{"compound": "tetragonal AgGaCl4 (silver tetrachlorogallate)", "space_group": "I-4", "method": "MACE-MPA-0 (machine-learned potential)", "bulk elastic modulus [GPa]": 5}
{"compound": "NiSn2", "space_group": "Fm-3m", "method": "DFT (PBEsol)", "bulk elastic modulus [GPa]": 96}
{"compound": "CdGaSbSe", "space_group": "R3m", "method": "DFT (PBEsol)", "bulk elastic modulus [GPa]": 52}
{"compound": "Ti3Cu2Pd", "space_group": "P4/mmm", "method": "DFT (PBEsol)", "bulk elastic modulus [GPa]": 152}
{"compound": "trigonal Zn2Pt2LaEu", "space_group": "P-3m1", "method": "HSE06 hybrid DFT", "bulk elastic modulus [GPa]": 66}
{"compound": "KLi2Bi", "space_group": "Pmmn", "method": "rVV10", "bulk elastic modulus [GPa]": 16}
{"compound": "orthorhombic IrTi5", "space_group": "Cmmm", "method": "MACE-MPA-0 (machine-learned potential)", "bulk elastic modulus [GPa]": 142}
{"compound": "orthorhombic Zn4CdSe4Te", "space_group": "Imm2", "method": "PET-MAD-S 1.6 (machine-learned potential)", "bulk elastic modulus [GPa]": 55}
{"compound": "rhombohedral MgCaLi2Br6", "space_group": "R3", "method": "PET-MAD-S 1.6+D3(BJ) (machine-learned potential)", "bulk elastic modulus [GPa]": 25}
{"compound": "monoclinic HgMg2SeTe2", "space_group": "Cm", "method": "MACE-MPA-0 (machine-learned potential)", "bulk elastic modulus [GPa]": 36}
{"compound": "cubic RuMgTe", "space_group": "F-43m", "method": "DFT (PBEsol)", "bulk elastic modulus [GPa]": 105}
{"compound": "VHfTaO6", "space_group": "P42nm", "method": "PET-OMat-S (machine-learned potential)", "bulk elastic modulus [GPa]": 206}
{"compound": "LaAuPb", "space_group": "P63mc", "method": "HSE06 hybrid DFT", "bulk elastic modulus [GPa]": 68}
{"compound": "orthorhombic W4TaMo", "space_group": "Cmmm", "method": "DFT (PBEsol)", "bulk elastic modulus [GPa]": 297}
{"compound": "monoclinic Al3InZn", "space_group": "Cm", "method": "HSE06 hybrid DFT", "bulk elastic modulus [GPa]": 57}
{"compound": "AlGa3CO4", "space_group": "Cc", "method": "SevenNet-0+D3(BJ) (machine-learned potential)", "bulk elastic modulus [GPa]": 113}